Calculated properties

Q: What does PBE give for the (010) face of bismuth scandium nitride BiSc2N3 (space group Immm) (film 4.8 angstroms in thickness)?
A: The conduction band minimum below the vacuum level is 1.87 eV.

Task: estimate the vdW-DF-cx result for a two-dimensional (2D) nanosheet of Al2TeSe (space group R3m) (2 layers thick).
Answer: conduction band minimum below the vacuum level 4.01 eV

Q: What does PBEsol give for CdHgSSe (11-20) (space group P3m1) (film 8.5 angstroms in thickness)?
A: The conduction band minimum below the vacuum level is 4.56 eV.

Q: What does LDA give for a sheet of Ga2SeS (space group P63mc) (1 layer) (remark: doubtful)?
A: The conduction band minimum below the vacuum level is 3.74 eV.